Simulation summary

We ran r2SCAN+rVV10 on RbCeP2S6 (space group P21/c) and found that its number of electrons in occupied 4p states per Rb atom is 6.0, its occupied Rb 4p band center relative to the valence band maximum is -10.68 eV, its number of electrons in occupied 5d states per Ce atom is 1.7, its number of electrons in occupied 4f states per Ce atom is 1.2, its occupied Ce 4f band center relative to the valence band maximum is -0.18 eV and its number of electrons in occupied 3p states per P atom is 2.9.
We ran r2SCAN meta-GGA on CaPd2Au5 (space group Pbam) and found that its number of electrons in occupied 4d states per Pd atom is 9.5, its barycentre of the filled part of the Pd 4d band referenced to the Fermi energy is -2.29 eV, its number of electrons in occupied 5d states per Au atom is 9.8 and its barycentre of the filled part of the Au 5d band referenced to the Fermi energy is -4.26 eV.
We ran r2SCAN meta-GGA on Y5AgGa2 (space group I4/mcm) and found that its number of electrons in occupied 4p states per Ga atom is 2.6 and its barycentre of the filled part of the Ga 4p band referenced to the Fermi energy is -1.79 eV.
When Rb2HgNpBr6 (space group R3) is calculated with r2SCAN+U, the number of electrons in occupied 4p states per Rb atom is 6.0, the occupied Rb 4p band center relative to the valence band maximum is -10.03 eV, the number of electrons in occupied 5d states per Hg atom is 10, the occupied Hg 5d band center relative to the valence band maximum is -4.00 eV, the number of electrons in occupied 6d states per Np atom is 2.2 and the number of electrons in occupied 5f states per Np atom is 3.8.
When RbYSnS3 (space group Pnma) is calculated with r2SCAN+rVV10, the number of electrons in occupied 4p states per Rb atom is 6.0, the occupied Rb 4p band center relative to the valence band maximum is -11.28 eV, the number of electrons in occupied 4d states per Y atom is 1.7, the number of electrons in occupied 5s states per Sn atom is 1.6, the occupied Sn 5s band center relative to the valence band maximum is -6.24 eV and the number of electrons in occupied 5p states per Sn atom is 2.0.
When Sc2Ir3In (space group P-3m1) is calculated with r2SCAN meta-GGA, the number of electrons in occupied 3d states per Sc atom is 1.9, the barycentre of the filled part of the Sc 3d band referenced to the Fermi energy is -3.04 eV, the number of electrons in occupied 5d states per Ir atom is 8.1, the barycentre of the filled part of the Ir 5d band referenced to the Fermi energy is -3.03 eV, the number of electrons in occupied 5s states per In atom is 1.1 and the barycentre of the filled part of the In 5s band referenced to the Fermi energy is -7.14 eV.
When CrPd8Au2 (space group C2/m) is calculated with r2SCAN meta-GGA, the number of electrons in occupied 3d states per Cr atom is 4.7, the barycentre of the filled part of the Cr 3d band referenced to the Fermi energy is -1.96 eV, the number of electrons in occupied 4d states per Pd atom is 9.3, the barycentre of the filled part of the Pd 4d band referenced to the Fermi energy is -2.47 eV, the number of electrons in occupied 5d states per Au atom is 9.7 and the barycentre of the filled part of the Au 5d band referenced to the Fermi energy is -4.06 eV.
We ran r2SCAN meta-GGA on Ba3InGaSi2 (space group Imm2) and found that its number of electrons in occupied 4s states per Ga atom is 1.2, its barycentre of the filled part of the Ga 4s band referenced to the Fermi energy is -6.52 eV, its number of electrons in occupied 4p states per Ga atom is 2.6, its barycentre of the filled part of the Ga 4p band referenced to the Fermi energy is -2.55 eV, its number of electrons in occupied 3p states per Si atom is 3.6 and its barycentre of the filled part of the Si 3p band referenced to the Fermi energy is -1.73 eV.